At the SOGGA11 level, orthorhombic Ba2SiO4 (Pnma) (remark: doubtful: it includes the strain energy of another functional's geometry) shows an E_f of -2.60 eV atom⁻¹. Experiment gives Ba2SiO4 (Pnma) a formation enthalpy of -544.8 kcal/mol.